DFT results

amorphous SiO2 with 4.1 OH per nm², reaction C4H7O2* + H2 → nPrCOOH + H* at a full inhibitor layer of butanoic acid (bound by nPrCOOH + OH* → C4H7O2* + H2O; 3.4 per nm²), 1.45 nm² cell / ωB97M-V//r²SCAN+rVV10 (remark: r2SCAN+rVV10 missed its lab check on layers' densities and losses; a lower path may exist; one patch of a glass that a learned potential made; the saddle covers only part of the step; the slab has a lower form) / activation barrier relative to the adsorbed state 1.69 eV / ΔETS (vs. separated reactants) 1.56 eV
bare copper(111), bis(ethylcyclopentadienyl)ruthenium adsorbed on a full inhibitor layer of butyltrihydroxysilane (bound by Si(nBu)(OH)3 → SiC4H11O3* + ½ H2; 5.4 per nm²), supercell area 1.48 nm², p_gas = 10 Pa / transition-state theory on rev-vdW-DF2//r²SCAN+rVV10 (remark: not checked against measurements; the reference layer relaxed to a lower form; with estimated vibrations) / log10 of the equilibrium fractional coverage of the molecular (non-dissociated) precursor state at 250 °C, ignoring its reactions -10.9